Compound & Space group & System & observed & Functional & Result \\
\hline
NaCsTa₂S₄ & P-3m1, trigonal & - & - & r²SCAN & density 6.708 g cm⁻³; average nearest-neighbor distance 2.655 Å; unit-cell edge length a 3.451 Å; lattice parameter c 15.50 Å; ⟨d⟩ from the Cs site to its 6 NNs 3.371 Å \\
HgSe & P3₂21, trigonal & -0.75% uniaxial strain along [1-100] & unstrained HgSe (F-43m): band gap = 0.0 eV (zero-gap material) & PBEsol & calculated min. direct gap 0.653 eV \\